Computed values

According to r²SCAN, alpha-Bi$_2$B$_8$O$_{15}$ has a high-frequency dielectric constant ε$_∞$ of 2.92, an ε$_0$ − ε$_∞$ of 4.17, a refr. index of 1.71, a Δn of 0.140, a normal-incidence reflectivity from ε$_∞$ of 0.069 and an electronic polarizability volume of 28.1 Å³ per formula unit.
According to r²SCAN, PdZnMgF$_6$ [P-31c] (evaluated at temperature T = 300 K) has a phonon frequency below which 50% of the heat is carried of 60 cm-1 and a phonon frequency below which 90% of the heat is carried of 140 cm-1.
At the r2SCAN+U level, Mg$_3$V$_4$P$_6$O$_{24}$ [P-1] (remark: without LO-TO splitting) shows a top zone-centre optical mode of 1233 cm-1.
According to HSE06 + spin-orbit coupling, valence-band holes in ordered Hg$_{0.5}$Zn$_{0.5}$Se [I-42d] has a maximum power factor per unit relaxation time (PF/τ) for Seebeck magnitudes ≥ 100 μV/K at 300 K of 6.0 ×10¹⁰ W/(m K² s) and a maximum power factor per unit relaxation time (PF/τ) for Seebeck magnitudes ≥ 100 μV/K at 600 K of 23 ×10¹⁰ W/(m K² s).
According to r2SCAN+rVV10, AlRbSe$_2$ [Fddd] (evaluated at temperature T = 300 K) has a size of cubic forces relative to harmonic forces in per cent for classical thermal motion of 20, a % of heat-carrying phonon scattering from 4ph processes of 18 and an off-diagonal contribution to lattice thermal conductivity in percent of 14.
According to r2SCAN+rVV10 and r2SCAN, HSO$_3$F [P2$_1$2$_1$2$_1$] has a maximum longitudinal piezoelectric stress coefficient of 0.00 C/m², a maximum longitudinal piezoelectric coefficient d$_{33}$* of 0.2 pC/N, a largest shear piezoelectric strain coefficient of 1.6 pC/N, a magnitude of the hydrostatic piezoelectric coefficient d$_h$ of 0.0 pC/N, a maximum longitudinal piezoelectric voltage coefficient g$_{33}$* of 6.0 mV m/N and a maximum thickness-mode electromechanical coupling coefficient k_t² of 0.0 %.
According to r2SCAN+U, calcite-type VBO$_3$ has a c$_V$(298 K) of 0.686 J g⁻¹ K⁻¹.
According to HSE06 + spin-orbit coupling, conduction electrons in Bi$_2$Sr$_4$O [I4mm] has a S at carrier concentration 1e+18 cm⁻³ and T = 300 K of -328 uV/K, a S at carrier concentration 1e+19 cm⁻³ and T = 300 K of -150 uV/K and a S at carrier concentration 1e+20 cm⁻³ and T = 300 K of -51 uV/K.